First-principles data

* elementary step HCpEt* → CpEt* + H* on the (10-11) surface of ruthenium, EtCpH: 1-ethylcyclopentadiene: RPBE//rev-vdW-DF2 (remark: not checked against measurements) ΔE_rxn (species adsorbed separately) -0.59 eV
* MoO(OH)F2* → MoOF2* + OH* on Mo(110): r2SCAN+rVV10//rev-vdW-DF2 (remark: this method puts whole depositions too far uphill) ΔE_rxn (species adsorbed separately) -0.32 eV
* amorphous-phase Hf2Si2O5N2, reaction Hf-O + HF → Hf-F + H-O of one molecule with one Hf-O bond, at one 2.23 Å bond picked as typical, with the attacked Hf bonded to 3 O and 2 N, and the leaving O to 1 Si and 2 Hf at angles of 117° and 129° to the bond: r2SCAN on r2SCAN+rVV10 geometries (remark: the same calculation in r2SCAN+rVV10 missed its lab check on reaction energies; a learned potential made the glass; other bonds change too; the search is unsure in glasses with a metal; the molecule falls apart with no barrier) energy of the product minus that of the free molecule plus the empty glass 0.15 eV